Relaxed structures from a DFT study of these cases:
- cleavage on the (100) plane of IrSi (Pnma); MnP-type structure, axes b < a < c
- the (100) surface of IrSi (Pnma); MnP-type structure, axes b < a < c

They can include metastable forms, forms that only their symmetry keeps from distorting, and reference structures, such as a clean host or a free molecule. Many lattices were held, and may come from another functional. Learned potentials proposed many of the starting structures, and made any amorphous part.

A slab (12 Ir and 12 Si atoms), relaxed in r2SCAN with the first 6 atoms held:
24
Lattice="3.2505 0 0 0 6.2704 0 0 0 29.1" pbc="T T F"
Si 2.438 0.396 12.805
Si 0.813 3.531 13.564
Ir 0.813 1.288 14.561
Ir 2.438 4.983 14.578
Si 2.438 2.74 15.575
Si 0.813 5.875 16.334
Ir 0.813 1.811 6.403
Si 2.438 0.466 7.319
Si 0.813 3.465 8.046
Ir 2.438 4.942 8.883
Ir 0.813 1.228 9.105
Si 2.438 2.719 10.044
Si 0.813 5.858 10.822
Ir 0.813 1.859 11.819
Ir 2.438 4.427 11.759
Ir 2.438 4.411 17.32
Ir 0.813 1.844 17.38
Si 2.438 0.412 18.317
Si 0.813 3.551 19.095
Ir 2.438 5.042 20.034
Ir 0.813 1.329 20.256
Si 2.438 2.805 21.093
Si 0.813 5.804 21.821
Ir 2.438 4.459 22.736

A slab (12 Ir and 12 Si atoms), relaxed in r2SCAN with the first 5 atoms held:
24
Lattice="3.2505 0 0 0 6.2704 0 0 0 28.1" pbc="T T F"
Si 0.813 3.531 12.55
Ir 0.813 1.288 13.548
Ir 2.438 4.983 13.564
Si 2.438 2.74 14.561
Si 0.813 5.875 15.321
Si 2.438 0.411 6.303
Si 0.813 3.498 7.209
Ir 0.813 1.269 7.951
Ir 2.438 4.955 7.963
Si 2.438 2.697 9.093
Si 0.813 5.87 9.785
Ir 0.813 1.852 10.781
Ir 2.438 4.429 10.781
Si 2.438 0.393 11.802
Ir 0.813 1.845 16.317
Ir 2.438 4.432 16.325
Si 2.438 0.386 17.361
Si 0.813 3.54 18.087
Ir 0.813 1.231 19.068
Ir 2.438 4.943 19.105
Si 2.438 2.75 20.131
Si 0.813 6.069 21.128
Ir 0.813 2.099 21.698
Ir 2.438 4.478 21.774

A slab (12 Ir and 12 Si atoms), relaxed in r2SCAN with the first 5 atoms held:
24
Lattice="3.2505 0 0 0 6.2704 0 0 0 28.1" pbc="T T F"
Si 0.809 3.531 12.55
Ir 0.809 1.288 13.548
Ir 2.434 4.983 13.564
Si 2.434 2.74 14.561
Si 0.809 5.875 15.321
Si 2.434 0.419 6.303
Si 0.809 3.506 7.211
Ir 0.809 1.277 7.952
Ir 2.434 4.964 7.963
Si 2.434 2.703 9.093
Si 0.809 5.875 9.785
Ir 0.809 1.857 10.781
Ir 2.434 4.433 10.782
Si 2.434 0.397 11.804
Ir 0.809 1.869 16.286
Ir 2.434 4.434 16.349
Si 2.434 0.426 17.311
Si 0.809 3.479 18.143
Ir 0.809 1.262 18.955
Ir 2.434 5.041 19.074
Si 0.809 5.147 20.893
Si 0.809 2.378 21.006
Ir 2.434 0.597 21.187
Ir 2.434 3.758 21.896

A slab (12 Ir and 12 Si atoms, net moment 1.2 μB), relaxed in r2SCAN with the first 6 atoms held:
24
Lattice="3.2505 0 0 0 6.2704 0 0 0 29.1" pbc="T T F"
Si 2.438 0.396 12.805
Si 0.813 3.531 13.564
Ir 0.813 1.288 14.561
Ir 2.438 4.983 14.578
Si 2.438 2.74 15.575
Si 0.813 5.875 16.334
Ir 0.813 1.835 6.372
Si 2.438 0.521 7.359
Si 0.813 3.461 8.042
Ir 2.438 4.94 8.863
Ir 0.813 1.228 9.113
Si 2.438 2.723 10.045
Si 0.813 5.855 10.823
Ir 0.813 1.86 11.823
Ir 2.438 4.426 11.755
Ir 2.438 4.41 17.316
Ir 0.813 1.844 17.384
Si 2.438 0.415 18.316
Si 0.813 3.547 19.094
Ir 2.438 5.043 20.026
Ir 0.813 1.331 20.276
Si 2.438 2.809 21.097
Si 0.813 5.749 21.78
Ir 2.438 4.435 22.767

A slab (12 Ir and 12 Si atoms), relaxed in r2SCAN with the first 6 atoms held:
24
Lattice="3.2505 0 0 0 6.2704 0 0 0 28.4" pbc="T T F"
Ir 0.812 1.288 12.788
Ir 2.438 4.983 12.805
Si 2.438 2.74 13.802
Si 0.812 5.875 14.561
Ir 0.812 1.847 15.559
Ir 2.438 4.423 15.575
Si 0.812 3.592 6.468
Ir 0.812 1.366 7.276
Ir 2.438 5.084 7.29
Si 2.438 2.741 8.261
Si 0.812 5.884 9.038
Ir 0.812 1.847 10.038
Ir 2.438 4.411 10.03
Si 2.438 0.4 11.034
Si 0.812 3.535 11.805
Si 2.438 0.4 16.559
Si 0.812 3.535 17.329
Ir 0.812 1.276 18.334
Ir 2.438 4.982 18.326
Si 2.438 2.749 19.325
Si 0.812 5.876 20.103
Ir 0.812 1.948 21.073
Ir 2.438 4.501 21.087
Si 2.438 0.457 21.895

A slab (24 Ir and 24 Si atoms), relaxed in r2SCAN with the first 12 atoms held:
48
Lattice="6.501 0 0 3.2505 6.2704 0 0 0 28.4" pbc="T T F"
Ir 0.813 1.288 12.788
Ir 4.063 1.288 12.788
Ir 5.688 4.983 12.805
Ir 8.939 4.983 12.805
Si 2.438 2.74 13.802
Si 5.688 2.74 13.802
Si 4.063 5.875 14.561
Si 7.314 5.875 14.561
Ir 4.063 1.847 15.559
Ir 7.314 1.847 15.559
Ir 2.438 4.423 15.575
Ir 5.688 4.423 15.575
Si 4.063 3.597 6.467
Si 7.314 3.597 6.467
Ir 0.813 1.37 7.277
Ir 4.063 1.37 7.277
Ir 5.688 5.089 7.287
Ir 8.939 5.089 7.287
Si 2.438 2.745 8.26
Si 5.688 2.745 8.26
Si 4.063 5.888 9.039
Si 7.314 5.888 9.039
Ir 4.063 1.851 10.039
Ir 7.314 1.851 10.039
Ir 2.438 4.415 10.028
Ir 5.688 4.415 10.028
Si 2.438 0.403 11.034
Si 5.688 0.403 11.034
Si 4.063 3.535 11.806
Si 7.314 3.535 11.806
Si 2.438 0.4 16.558
Si 5.688 0.4 16.558
Si 4.063 3.538 17.329
Si 7.314 3.538 17.329
Ir 0.813 1.28 18.336
Ir 4.063 1.28 18.336
Ir 5.688 4.986 18.324
Ir 8.939 4.986 18.324
Si 2.438 2.753 19.325
Si 5.688 2.753 19.325
Si 4.063 5.881 20.104
Si 7.314 5.881 20.104
Ir 4.063 1.954 21.076
Ir 7.314 1.954 21.076
Ir 2.438 4.505 21.087
Ir 5.688 4.505 21.087
Si 2.438 0.462 21.897
Si 5.688 0.462 21.897

A slab (24 Ir and 24 Si atoms), relaxed in r2SCAN with the first 12 atoms held:
48
Lattice="6.501 0 0 3.2505 6.2704 0 0 0 29.9" pbc="T T F"
Ir 4.063 1.847 13.548
Ir 7.314 1.847 13.548
Ir 2.438 4.423 13.565
Ir 5.688 4.423 13.565
Si 2.438 0.396 14.562
Si 5.688 0.396 14.562
Si 4.063 3.531 15.321
Si 7.314 3.531 15.321
Ir 0.813 1.288 16.319
Ir 4.063 1.288 16.319
Ir 5.688 4.983 16.335
Ir 8.939 4.983 16.335
Si 3.375 2.708 6.963
Si 7.012 4.634 7.301
Ir 3.776 0.646 7.938
Ir 1.333 2.152 8.105
Ir 2.762 4.78 8.113
Ir 5.298 3.333 8.197
Si 4.953 6.027 8.688
Si 5.889 0.831 8.942
Si 7.404 3.511 9.887
Si 3.888 3.625 10.005
Ir 4.052 1.369 10.721
Ir 5.715 4.906 10.72
Ir 0.966 1.196 10.774
Ir 8.815 5.147 10.853
Si 5.734 2.666 11.788
Si 2.442 2.751 11.858
Si 4.073 5.858 12.568
Si 7.274 5.906 12.552
Si 2.448 2.723 17.315
Si 5.648 2.771 17.332
Si 4.067 5.887 18.025
Si 7.359 5.801 18.095
Ir 7.19 2.011 19.031
Ir 2.591 4.331 19.11
Ir 4.09 1.771 19.163
Ir 5.678 4.505 19.162
Si 2.263 0.49 19.878
Si 5.779 0.376 19.996
Si 7.514 3.966 20.941
Si 3.327 2.892 21.196
Ir 3.672 0.198 21.686
Ir 1.137 1.645 21.771
Ir 2.958 5.287 21.778
Ir 5.401 3.781 21.945
Si 5.387 1.499 22.582
Si 5 5.844 22.92

A slab (24 Ir and 24 Si atoms), relaxed in r2SCAN with the first 14 atoms held:
48
Lattice="6.501 0 0 3.2505 6.2704 0 0 0 29.1" pbc="T T F"
Si 4.063 5.875 12.55
Si 7.314 5.875 12.55
Ir 4.063 1.847 13.548
Ir 7.314 1.847 13.548
Ir 2.438 4.423 13.564
Ir 5.688 4.423 13.564
Si 2.438 0.396 14.561
Si 5.688 0.396 14.561
Si 4.063 3.531 15.321
Si 7.314 3.531 15.321
Ir 0.813 1.288 16.318
Ir 4.063 1.288 16.318
Ir 5.688 4.983 16.334
Ir 8.939 4.983 16.334
Si 2.439 2.527 6.482
Si 4.058 5.865 7.192
Si 7.32 5.864 7.192
Ir 4.088 1.805 7.991
Ir 7.289 1.806 7.99
Ir 2.439 4.353 7.972
Ir 5.688 4.48 8.027
Si 2.438 0.444 9.042
Si 5.689 0.364 9.042
Si 4.082 3.527 9.768
Si 7.295 3.529 9.769
Ir 0.766 1.286 10.787
Ir 4.109 1.284 10.787
Ir 5.687 5.008 10.798
Ir 8.94 4.958 10.78
Si 2.438 2.717 11.776
Si 5.687 2.763 11.8
Si 2.434 2.707 17.337
Si 5.675 2.76 17.313
Si 4.059 5.872 18.043
Si 7.345 5.835 18.089
Ir 4.151 1.865 19.121
Ir 7.149 1.919 19.099
Ir 2.55 4.348 19.079
Ir 5.657 4.447 19.103
Si 2.408 0.511 19.911
Si 5.656 0.254 20.007
Si 4.257 3.882 21.064
Si 7.031 3.331 21.21
Ir 2.956 2.042 21.712
Ir 6.97 1.008 21.758
Ir 8.719 4.852 21.766
Ir 5.93 5.435 21.753
Si 4.687 0.754 22.4

A slab (24 Ir and 24 Si atoms), relaxed in r2SCAN with the first 12 atoms held:
48
Lattice="6.501 0 0 3.2505 6.2704 0 0 0 29.9" pbc="T T F"
Ir 4.063 1.847 13.548
Ir 7.314 1.847 13.548
Ir 2.438 4.423 13.564
Ir 5.688 4.423 13.564
Si 2.438 0.396 14.562
Si 5.688 0.396 14.562
Si 4.063 3.531 15.321
Si 7.314 3.531 15.321
Ir 0.813 1.288 16.319
Ir 4.063 1.288 16.319
Ir 5.688 4.983 16.335
Ir 8.939 4.983 16.335
Si 2.479 2.061 6.74
Si 6.262 3.94 7.487
Ir 8.568 4.078 7.989
Ir 7.069 1.675 8.069
Ir 4.344 2.236 8.097
Ir 4.533 5.16 8.275
Si 5.386 0.114 8.593
Si 2.594 0.693 8.987
Si 7.303 3.428 9.836
Si 4.039 3.632 9.994
Ir 0.78 1.251 10.799
Ir 4.107 1.337 10.786
Ir 5.81 5.038 10.798
Ir 8.809 5.052 10.757
Si 2.414 2.706 11.805
Si 5.717 2.767 11.813
Si 4.048 5.845 12.535
Si 7.321 5.894 12.572
Si 2.423 2.71 17.348
Si 5.696 2.759 17.311
Si 4.039 5.841 18.078
Si 7.342 5.902 18.07
Ir 4.184 1.903 19.086
Ir 7.184 1.917 19.126
Ir 2.405 4.386 19.084
Ir 5.732 4.472 19.097
Si 2.413 0.497 19.889
Si 5.677 0.292 20.047
Si 4.22 3.828 20.896
Si 7.011 3.25 21.29
Ir 2.908 2.025 21.608
Ir 8.694 4.81 21.814
Ir 5.969 5.371 21.786
Ir 6.943 0.943 21.894
Si 4.637 0.805 22.396
Si 4.104 5.196 23.143
